First-principles data

an O vacancy in amorphous Ga-Sn oxide (Ga:Sn = 1:1), mean over sites, Fermi level at the conduction band minimum, against ½O2 by HSE06 (relaxed in HSE06) (remark: a learned potential made the glass; not checked against measurements) -> defect formation energy, q = +2 3.16 eV